DFT results

[PBE bands corrected to HSE06 with PBE electron-phonon scattering, in an energy-diffusion equation] 10 µm thick 2H-Al₃GaN₄ layer with a doping concentration of 8 × 10¹⁵ cm⁻³: field at which electrons ionise 10⁴ times per cm = 6.00 MV/cm
[PBE bands corrected to HSE06 with PBE electron-phonon scattering, in an energy-diffusion equation] 20 µm thick 3C-AlGa₃N₄ layer doped at 9 × 10¹⁵ cm⁻³: field at which electrons ionise 10⁴ times per cm = 3.56 MV/cm
[PBE bands corrected to HSE06 with PBE electron-phonon scattering, in an energy-diffusion equation] 14 µm thick 3C-BP layer doped at 2 × 10¹⁵ cm⁻³: field at which electrons ionise 10⁴ times per cm = 0.963 MV/cm
[PBE bands corrected to HSE06 with PBE electron-phonon scattering, in an energy-diffusion equation] 10 µm of 2H-AlGa3N4, doped to 1e16 cm⁻³: field at which electrons ionise 10⁴ times per cm = 4.67 MV/cm
[PBE bands corrected to HSE06 with PBE electron-phonon scattering, in an energy-diffusion equation] 17 µm thick 3C-BN layer doped at 2 × 10¹⁵ cm⁻³: field at which electrons ionise 10⁴ times per cm = 7.37 MV/cm